Simulation summary

[r2SCAN with half a core hole] InGaZnO4 in the amorphous state, O atom (neighbours Ga at 1.91 Å (which has 5 O), In at 2.11 Å (5 O), In at 2.15 Å (6 O); 2.41 Å from the defect) at an O vacancy (charge 0; the missing O was bonded to 1 In and 3 Ga; nearest metals Ga at 1.8 Å, Ga at 2.3 Å, Ga at 2.3 Å, In at 2.4 Å and Ga at 3.6 Å), 1 eV broadening, energy scale calibrated to ZnO's measured peak (remark: such values missed their lab check; a learned potential made the glass; it may ionize in a larger cell): energy of the 5th of 5 peaks in the oxygen K-edge X-ray absorption spectrum = 544.6 eV